First-principles data

formula & space group & system & theory & remark & result \\
\hline
4H-SiC & P63mc & N on C's site, 4H polytype, charge +1, C3v symmetry & r2SCAN meta-GGA & - & mean N–Si distance (defect N to 4 Si neighbours) 1.910 angstrom; net integrated spin magnetization 0 μB \\
B-Nb$_{2}$O$_{5}$ & - & In incorporated on the Nb sublattice (InNb) & r²SCAN with HSE06 band edges + a polaron self-interaction correction & a charge may not be stable & zero-phonon transition energy for electron capture by the q = -1 defect 2.95 eV; Franck–Condon relaxation energy on electron trapping by the -1 charge state 1.33 eV; avg. phonon energy (e⁻ capture at q = -1) 54 meV; S (Huang–Rhys, lower bound) for e⁻ capture at q = -1 24.9; configuration-coordinate crossing-point barrier for electron capture by the -1 charge state 0.49 eV; free-to-bound emission linewidth at room temperature (electron capture in charge state -1) 0.71 eV \\
aqueous oxidation of the Si-Si bond of SiH3-SiH3 (a cluster model of silicon) by H2O2 with HF & - & concerted oxidation pathway, 3 extra explicit waters, 1 mol L⁻¹ pre-associated etchant & LC-ωPBE-D3(BJ)/SMD//B3LYP-D4 & this method missed its lab check & Gibbs free energy of the reactant complex relative to the separated reactants at 25 °C 24.7 kJ mol⁻¹; Gibbs energy of the transition state relative to the separated reactants (2 Si-O bonds form, Si-Si breaks, O-O breaks and 4 H transfers, 25 °C) 151.6 kJ/mol; free energy of the product complex with respect to the isolated reactants at 25 °C -473.1 kJ mol⁻¹ \\
Ti(HN(CH3)2)(N(CH3)2)2Cp(NH) adsorbed on N/Ti-terminated TiN(100) & - & - & rev-vdW-DF2 & - & nearest surface N distance from adsorbate Ti 2.05 angstrom; shortest Ti(adsorbate)–Ti(surface) bond length 2.88 angstrom; nearest surface Ti distance from adsorbate N 1.98 angstrom; nearest surface Ti distance from adsorbate C 2.65 angstrom; longest Ti–N bond in the adsorbed species 2.60 angstrom; longest C–N bond in the adsorbed species 1.48 angstrom \\
(100) silicon substrate, originally bare with buckled dimers in a p(2×2) pattern, that has taken up 13.5 × 10¹⁴ F atoms cm⁻² & - & recoil ejection of SiF3 from the surface, single trajectory, recoil energy 4.865 eV, whole SiF$_{3}$ group kicked along the outward surface normal, 1 Si–Si bond to the surface, group's Si atom 1.24 Å below the topmost atom, 1.18 nm² cell, 0 K & r²SCAN molecular dynamics & - & ΔPE at 16.03 fs 0.65 eV; ΔPE at 35.89 fs 1.61 eV; ΔPE at 55.22 fs 2.42 eV; ΔPE at 84.64 fs 3.39 eV; ΔPE at 130.41 fs 3.78 eV; ΔPE at 195.79 fs 3.73 eV \\
InGaZnO4 & P2/m & Tc on Ga's site, Ga and Zn ordered in rows, charge +3, spin 1/2, about Cs symmetry, nucleus: Tc with 5 O at 1.76 to 2.11 Å, part of the defect and with the most spin & HSE06 hybrid DFT & - & local spin population from Voronoi analysis 0.703 electrons; PAW-sphere s spin population of the atom 0.003 electrons; p-projected spin magnetization within the atom's PAW sphere -0.001 electrons; N$_{d}$↑ − N$_{d}$↓ in the atom's PAW sphere 0.685 electrons; f-orbital spin population in the atom's PAW sphere 0.001 electrons \\
Ir & Fm$\bar{3}$m, cubic & P trapped at a vacancy, P coordinated by 12 Ir, vacancy formation energy included, P from PH$_{3}$ releasing H$_{2}$ & r²SCAN+rVV10 on rescaled r²SCAN geometries & not checked against measurements & solution energy without ZPE correction 1.13 eV; heat of solution with the ZPE correction calculated in r2SCAN 0.92 eV \\
the second transition state in the aqueous cleavage of the Si-H bond of Si(OSiH3)3-H (a cluster model of silicon's native oxide) by H2F3⁻ & - & 3 further explicit waters, etchant at 1 mol/L, associative path; at this point: Si-F forms and H transfer & ωB97M-V/SMD//B3LYP-D4 & - & Si-H Wiberg bond order (bond to the leaving group) 0.79; IAO-derived charge of the silicon center 1.63 e; IAO charge q(H) of the leaving atom -0.26 e; Wiberg index of the developing Si···F bond 0.15 \\
Al$_{2}$Ti & Cmmm, orthorhombic & Al-Ti divacancy, with lattice parameters ordered a < b & r2SCAN meta-GGA & this method missed its lab check on diffusion in compounds; a lower path may exist; uses lower magnetic states in which it wasn't relaxed & migration barrier along the a axis 1.54 eV; sum of defect formation energy and migration barrier along a, stoichiometric crystal at 300 °C 4.62 eV; diffusion barrier along [100] with the lowest metastable state along the pathway as the energy zero 1.09 eV; activation energy for migration along [010] 1.56 eV; activation energy for diffusion along b (formation + migration), stoichiometric crystal at 300 °C 4.63 eV; migration energy along the c axis 1.78 eV \\
a-HfO$_{2}$ (6.7 OH/nm²) & - & surface Hf atom (bonded to 6 O, and to Cl of the adsorbate; 3.3 Å below the adsorbate-free surface's top heavy atom; one of 2 alike) beside intact adsorbed ZrCl4, areal coverage of 0.84 per square nanometer & HSE06 ΔSCF on r²SCAN+rVV10 geometries & its lab check passed, but had no case like this; one small patch, and a learned potential made the glass; a bond of the surface opens; less sure for a transition metal in a compound & Hf 4f7/2 BE shift from the substrate signal 0.19 eV \\
a-SiO$_{2}$ (4.1 OH/nm²) & - & reaction O-H* + SiMe3Cl → O-SiMe3* + HCl (SiMe3Cl = chlorotrimethylsilane), A = 1.45 nm² per cell & ωB97M-V//r²SCAN+rVV10 & r2SCAN+rVV10 missed its lab check on barriers; one patch of a glass that a learned potential made; the slab has a lower form & reaction barrier from the adsorbed state 1.46 eV; saddle-point energy relative to the isolated reactants 0.58 eV \\
CH$_{3}$_ads on molybdenum (111) & - & - & detailed balance with unit sticking on RPBE//rev-vdW-DF2 & the same calculation in rev-vdW-DF2 missed its lab check on binding energies & log10 of the desorption rate constant in s⁻¹ at 200 °C -2.9; log10 of the desorption rate constant in s⁻¹ at 300 °C 0.5; log10 of the desorption rate constant in s⁻¹ at 400 °C 2.8 \\